DFT results

Within r2SCAN+rVV10, the Ag(100) (Fm-3m)/Li2S(111) (Fm-3m) interface is found to have a shortest distance across the interface of 2.59 Å and an interface dipole potential step ΔV of 1.52 eV.

Within r2SCAN+rVV10, P-6m2 WC(10-10) on Fm-3m LiH(100), fit 2 is found to have a shortest distance across the interface of 1.11 Å and an interface dipole potential step ΔV of 1.49 eV.